DFT results

CuAu-type copper indium telluride by HSE06 (remark: doubtful: it includes the strain energy of another functional's geometry) => relative energy vs. the I-42d polymorph 1.88 meV atom⁻¹
AgInTe2 in R3m by PBEsol+SOC (remark: doubtful: it includes the strain energy of another functional's geometry) => relative energy vs. the I-42d polymorph 48.91 meV atom⁻¹
AGSe (AgGaSe2) in P-4m2, tetragonal by r2SCANh (remark: doubtful: it includes the strain energy of another functional's geometry) => relative energy vs. the I-42d polymorph 33.79 meV atom⁻¹
AgAlSe2 in P42/m by PET-OMAD-S (machine-learned potential) => relative energy vs. the I-42d polymorph 66.74 meV atom⁻¹
CuAu-ordered copper aluminium diselenide in P-4m2, tetragonal by HSE06+D3(BJ) (remark: doubtful: it includes the strain energy of another functional's geometry) => relative energy vs. the I-42d polymorph 114.3 meV atom⁻¹